Computed values

| crystal | space group | system | functional | remark | activation energy for net-transport (not tracer) diffusion of Y along the b axis at 300 °C [eV] | log10 D_Y (cm²/s) at 100 °C, ∥ b, net transport, not tracer | log10 D_Y (cm²/s) at 300 °C, ∥ b, net transport, not tracer | log10 D_Y (cm²/s) at 400 °C, ∥ b, net transport, not tracer |
|---|---|---|---|---|---|---|---|---|
| YSi | Cmcm | 0.2 at.% excess Y | RPBE + transition-state theory with r²SCAN vibrations | the same calculation in r2SCAN missed its lab check on diffusion in compounds; a lower path may exist | 3.79 | -53.3 | -35.3 | -30.4 |